When monoclinic Mg2Sr5Ba5 (space group C2/m) is calculated with r2SCAN, the nearest neighbours (Sr–Mg) is 3.62 Å, the nearest neighbours (Ba–Mg) is 3.88 Å, the nearest neighbours (Ba–Sr) is 3.97 Å and the nearest neighbours (Sr–Sr) is 4.35 Å.
When tetragonal PtPdY2 (space group P4/mmm) is calculated with r2SCAN, the nearest neighbours (Y–Pd) is 3.02 Å and the nearest neighbours (Y–Pt) is 3.02 Å.
We ran r2SCAN on TiCr2P3 (space group Pm) and found that its nearest neighbours (Cr–P) is 2.37 Å and its nearest neighbours (Ti–P) is 2.47 Å.
We ran r2SCAN+rVV10 on tetragonal CaBaAsF (space group P4/nmm) and found that its nearest neighbours (Ba–F) is 2.66 Å and its nearest neighbours (Ca–As) is 2.91 Å.
When tetragonal U2SrCs2O7 (space group I4/mmm) is calculated with r2SCAN+U, the nearest neighbours (U–O) is 1.99 Å, the nearest neighbours (Sr–O) is 2.87 Å and the nearest neighbours (Cs–O) is 3.12 Å.
When rhombohedral Rb6TeO6 (space group R-3) is calculated with r2SCAN, the nearest neighbours (Te–O) is 1.98 Å and the nearest neighbours (Rb–O) is 2.70 Å.
We ran r2SCAN on monoclinic ZnBa2Ge2 (space group C2/m) and found that its nearest neighbours (Ge–Ge) is 2.53 Å, its nearest neighbours (Zn–Ge) is 2.61 Å and its nearest neighbours (Ba–Ge) is 3.33 Å.
When hexagonal ZnMg3Ba (space group P63/mmc) is calculated with r2SCAN, the nearest neighbours (Mg–Zn) is 2.73 Å and the nearest neighbours (Ba–Mg) is 3.62 Å.